- Co2Ag2Cu3 [R3m], at 6 GPa: DFT (PBEsol) volume change -3.420 %
- LuNiPb intermetallic [P6_3mc], at 2 GPa: DFT (r2SCAN) volume change -2.284 %
- ruthenium cobalt silicide Ru2Co3Si10 [R-3m], at 10 GPa: DFT (r2SCAN) volume change -4.566 %
- Sr2La2NiW2O12 [R-3m], at 10 GPa: DFT (r2SCAN) volume change -6.180 %
- silver copper aluminum sulfide AgCuAl2S4 [I-42m], at 15 GPa: hybrid DFT (HSE06) volume change -13.12 %
- SiGe7 [P-4m2], at 1.5 GPa: DFT (r2SCAN) volume change -1.891 %
- MgLa2 [I4/mmm], at 6 GPa: DFT (r2SCAN) volume change -15.51 %
- Y5LiIn4 intermetallic [P4/mmm], at 2 GPa: DFT (r2SCAN) volume change -3.384 %
- C18H12N2O2 [C2], at 6 GPa: r2SCAN+D3(BJ) volume change -20.70 %
- ordered Zr0.75Ti0.25As [P3m1], at 2.5 GPa: DFT (r2SCAN) volume change -1.915 %
- PtAg [R-3m], at 7.5 GPa: DFT (r2SCAN) volume change -3.735 %
- ordered In2Se0.5S0.5 [R-3m], at 1 GPa: DFT (r2SCAN) volume change -3.162 %
- lead indium tin oxide PbIn2SnO6 [R-3], at 6 GPa: hybrid DFT (HSE06) volume change -5.476 %
- tantalum iridium phosphide Ta4Ir5P5 [I-4], at 6 GPa: hybrid DFT (HSE06) volume change -2.812 %
- COTe [R3m], at 0.5 GPa: HSE06+D3 volume change -9.370 %
- AlBNSb [P3m1], at 4 GPa: r2SCAN+rVV10 volume change -4.574 %
- Zr3NiLiCuAl3 [P-62c], at 12 GPa: DFT (r2SCAN) volume change -8.350 %
- ordered Zr0.5Ti0.5SeTe [P3m1], at 3 GPa: r2SCAN+D3(BJ) volume change -7.779 %
- BaBe2ZnB2O6F2 [P-3], at 4 GPa: hybrid DFT (HSE06) volume change -4.162 %
- ordered SnReSe2.5Te1.5 [P3m1], at 4 GPa: r2SCAN+rVV10 volume change -7.745 %
- TaMoRh2 intermetallic [P4/mmm], at 2.5 GPa: DFT (r2SCAN) volume change -0.898 %
- gold silver antimonide Au5Ag4Sb [P3m1], at 4 GPa: DFT (r2SCAN) volume change -3.705 %
- ordered PbGe0.25Si1.75 [P3m1], at 4 GPa: DFT (r2SCAN) (remark: doubtful: the cell's symmetry or starting geometry may have kept it from a lower structure) volume change -7.423 %
- MoReS4 [P-3m1], at 0.5 GPa: r2SCAN+D3(BJ) volume change -1.052 %
- Co2AuSn4 [R-3m], at 5 GPa: DFT (r2SCAN) volume change -3.945 %
- ordered Na0.5Li0.5ScS2 [P3m1], at 4 GPa: hybrid DFT (HSE06) volume change -5.973 %
- Sn3SeTe2 [I4/mmm], at 1 GPa: DFT (r2SCAN) volume change -2.037 %
- butter of arsenic (AsCl3) [R-3], at 8 GPa: HSE06+D3 volume change -38.04 %
- Cu2SrSnSe4 [I-42m], at 4 GPa: DFT (r2SCAN) volume change -8.834 %
- MgB2GeO6 [R-3], at 2 GPa: hybrid DFT (HSE06) volume change -1.196 %
- In5GaP2As4 [P4mm], at 1.5 GPa: DFT (r2SCAN) volume change -1.867 %
- CoPt2Pd2 [I4/mmm], at 15 GPa: DFT (PBEsol) volume change -5.346 %